C$_{6}$H$_{5}$IN$_{2}$O$_{2}$ (P$\bar{1}$, No. 2) | r2SCAN+rVV10 | electron mass (at 24° from [10−1]): 1.8 m_e | electron mass (at 19° from [1−11]): 7.9 m_e | electron mass (at 7° from b): 17 m_e
K$_{2}$MnCr$_{2}$Se$_{6}$ (C2/m, No. 12) | r2SCAN+rVV10 | electron mass (at 5° from c): 1.7 m_e | electron mass (across that direction): 0.95 m_e
KNaFe$_{2}$Br$_{8}$ (P$\bar{3}$, No. 147) | r2SCAN+U+rVV10 | electron mass (in the ab plane): 24 m_e
C$_{8}$H$_{13}$NO$_{7}$ (P$\bar{1}$, No. 2) | r2SCAN+rVV10 | electron mass (at 4° from [110]): 6.2 m_e | electron mass (at 15° from [1−10]): 9.7 m_e
Na$_{2}$FeInO$_{4}$ (P2/m, No. 10) | r2SCAN+U | electron mass (along b): 0.83 m_e
Dy$_{3}$BiO$_{7}$ (Cmcm, No. 63) | r2SCAN | electron mass (along a): 0.63 m_e | electron mass (along b): 0.67 m_e | electron mass (along c): 0.73 m_e
RbSeH (P2$_{1}$/m, No. 11) | r2SCAN+rVV10 | electron mass (at 13° from [101]): 0.45 m_e | electron mass (across that direction): 0.33 m_e
Al$_{2}$VS$_{4}$ (C2/m, No. 12) | r2SCAN | electron mass (at 6° from c): 0.62 m_e | electron mass (along b): 1.0 m_e | electron mass (at 6° from the normal to the bc plane): 1.5 m_e